Simulation summary

reaction of gaseous WF₆ with 7/6 Si₃H₈(g) to give solid WSi₂, 3/2 SiF₄(g) and 14/3 H₂(g) by ωB97M-V with measured sublimation enthalpies and rev-vdW-DF2's formation energy of the solid (remark: this method missed its lab check) => ΔH(298 K) of reaction -7.91 eV
Sc/Ta co-substituted rutile TiO₂ (1 Sc and 1 Ta per 16 f.u., each replacing one Ti), lowest arrangement found, stress-free, space group Fmm2, the ideal rutile cell's axes a ≤ b by r²SCAN+rVV10 (remark: not checked against measurements; functionals disagree on how polar it is; the cell is polar, so this may be a frozen ferroelectric's response; its symmetry isn't settled; undoped rutile TiO2 comes out much too soft; includes local shifts around the defects) => ionic polarization calculated from formal charges 2.9 μC/cm²